Simulation summary

* zinc-blende InP (F-43m), In-site Hf, charge state +1: r²SCAN Hf-P bond length (4 nearest P atoms) 2.51 Å, Hf–P stretching force constant for the 4 nearest P neighbors 8.1 eV/Å²